GGA-PBEsol run on LaSc₂S₄I (P4/mmm), neutral S monovacancy, 32-atom simulation cell, with respect to the elemental phases finished: defect formation energy = 3.00 eV
GGA-PBE run on BaSrCa₂Sn₂ (Pmn2₁), Y incorporated on the Ca sublattice (site 2 of 2), 1 out of 8 (remark: doubtful: it includes the strain energy of another functional's geometry) finished: substitution energy = 0.42 eV
GGA-PBE run on K₂BrI (P4/mmm), (110) face, slab thickness = 11.9 Å finished: theoretical direct gap Eg,dir = 3.295 eV
GGA-PBE run on CdHg₂Zn₃Te₆ (P3m1), neutral Hg monovacancy (site 1 of 2), 36-atom simulation cell, with respect to the elemental phases (remark: doubtful: it includes the strain energy of another functional's geometry) finished: defect formation energy = 0.23 eV
GGA-PBEsol run on NiCu (C2/m), (100) surface, 8.1 Å film finished: density of states within about 0.2 eV of the Fermi energy = 1.169 states/eV per atom, spin polarization near EF = -58.55 %, largest local magnetic moment (spin contribution) = 0.363 μB
HSE06@PBE run on zinc-blende CdS (F-43m), (110) surface, 12.4 Å film finished: CBM depth below vacuum = 4.30 eV [measured: CdS (P63mc): electron affinity 4.5 eV (approximate value)]
SevenNet-l3i5 (machine-learned potential) run on rutile-type silicon(IV) oxide, (100) face, slab thickness = 14.8 Å finished: E_surf = 1.04 J/m^2 [measured: SiO2 (phase not stated): mean surface energy 0.3 J/m²]
HSE06@PBE run on InAlPAs (R3m), (11-20) surface, 16.3 Å film finished: theoretical band gap = 1.52 eV
GGA-PBEsol run on Cu2InAlO4 (P-3m1), neutral Cu-on-In antisite, 32-atom cell, from the pure elements finished: defect formation energy = 2.11 eV
GGA-PBE run on ReAg2Cl6 (R-3), neutral O interstitial, 36-atom cell (remark: not the ground state) finished: total magnetic moment per cell = 9.999 μB, largest local magnetic moment (spin contribution) = 2.492 μB
r²SCAN+SOC run on TiZrN₂ (P4/mmm), (110) face, slab thickness = 6.6 Å (remark: doubtful: it includes the strain energy of another functional's geometry) finished: E_surf = 1.46 J/m^2
LDA run on Ge₂STe (P2₁/m) finished: frequency of the highest optical mode at Γ in the computed cell = 288.1 cm⁻¹